## GaLuO3 (space group P6_3/mmc)
LAK results
hole mass (harmonic mean over directions): 1.211 m_e